PBEsol ΔSCF on r2SCAN+rVV10 geometries run on bare InAs(110) surface, C atom (in C2H5Zn; bonded to 3 H and C) of the adsorbed product of the step ZnEt2 → ZnEt* + Et*, surface coverage 0.64 nm⁻² (remark: not checked against measurements; the product may have lower forms) finished: C 1s CLS referenced to C bonded to 3 H and C in the free ZnEt2 molecule = -0.84 eV
HSE06 ΔSCF on r2SCAN+rVV10 geometries run on Si(100)-(2×1), with one OH and one H on each dimer, and every OH on the same side of the row, C atom (in a molecule with no bond to the surface; bonded to 2 H, N and C) of intact adsorbed BuNH2, coverage 0.85 per nm² (remark: not checked against measurements; the surface is metastable, as it has a lower form) finished: core-level C 1s binding-energy shift (relative to C bonded to 2 H, N and C in gaseous BuNH2) = -0.83 eV
HSE06 ΔSCF on r2SCAN+rVV10 geometries run on α-cristobalite SiO2(101) surface with 4.9 single silanol groups per nm², C atom (in C8H19HfN2O2; bonded to 3 H and C; C-C 1.53 Å; one of 2 alike) of the adsorbed product of the step O-Hf(NEtMe)3* + AcOH → O-Hf(NEtMe)2(OAc)* + HNEtMe (earlier: Hf(NEtMe)4 binds at O-H and loses NEtMe as HNEtMe), surface coverage 0.61 nm⁻² (remark: not checked against measurements; the product may have lower forms) finished: C 1s binding energy shift relative to C bonded to 3 H and C in gas-phase AcOH = -1.91 eV
PBEsol ΔSCF on HSE06 geometries run on nitrided SiO2 on the 4H-SiC{0001} faces, C atom (bonded to 4 Si at 1.88 to 1.91 Å; 2.8 Å from the defect's centre; 1.3 Å into the 4H-SiC from the interface at the Si face (0001) of 4H-SiC) at interstitial H (charge 0; spin moment 1 μB; 1.5 Å into the amorphous SiO2 from the interface at the Si face (0001) of 4H-SiC) in a stack (remark: atoms' shifts narrowly missed their lab check; one small model of the interface; the mean of any spin-split line; includes a wider rearrangement of the stack; atoms move off their sites) finished: XPS binding-energy shift of C 1s from the same atom's defect-free value = 1.38 eV
RPBE ΔSCF on r2SCAN+rVV10 geometries run on clean Ta(110) surface, C atom (in C8H13Pt; bonded to H and 2 C, and to 2 Ta of the surface) of reacted Pt(MeCp)Me3 (split into C8H13Pt (on Ta) and CH3 (on Ta)), surface coverage 0.81 nm⁻² (remark: not checked against measurements; other products may be lower) finished: core-level C 1s binding-energy shift (relative to C bonded to H, 2 C and Pt in gaseous Pt(MeCp)Me3, C-C 1.43 Å, C-Pt 2.33 Å, after adding the adsorbate-free surface's work function) = -1.19 eV
r2SCAN ΔSCF on r2SCAN+rVV10 geometries run on hydroxylated wurtzite ZnO(0001) (5.6 bridging OH/nm²), C atom (in C5H14NOSn; bonded to 3 H and C; one of 2 alike) of the adsorbed product of the step O-Sn(iPr)(NMe2)2* + H2O → O-Sn(iPr)(NMe2)(OH)* + HNMe2 (earlier: Sn(iPr)(NMe2)3 binds at O-H and loses NMe2 as HNMe2), surface coverage 0.92 nm⁻² (remark: not checked against measurements; the slab has an unscreened polarization field; the product may have lower forms) finished: core-level C 1s binding-energy shift (relative to C bonded to 3 H and C in gaseous Sn(iPr)(NMe2)3) = -2.20 eV, initial-state part of the C 1s shift (relative to C bonded to 3 H and C in gaseous Sn(iPr)(NMe2)3) = -1.41 eV, final-state (screening) part of the C 1s shift (relative to C bonded to 3 H and C in gaseous Sn(iPr)(NMe2)3) = -0.79 eV
HSE06 ΔSCF on r2SCAN+rVV10 geometries run on clean m-ZrO2(-111), C atom (bonded to 2 F and 2 C; one of 4 alike) of intact adsorbed octafluorocyclobutane, surface coverage 0.75 nm⁻² (remark: not checked against measurements) finished: core-level C 1s binding-energy shift (relative to C bonded to 2 F and 2 C in gaseous C4F8) = -0.37 eV
PBEsol ΔSCF on r2SCAN+rVV10 geometries run on bare monoclinic HfO2(-111), C atom (bonded to 2 H, O and C; one of 4 alike) of intact adsorbed Si(OEt)4, coverage 0.76 per nm² (remark: not checked against measurements) finished: C 1s core-electron binding-energy shift referenced to the C with 2 H, O and C neighbours in gas-phase tetraethoxysilane = -0.20 eV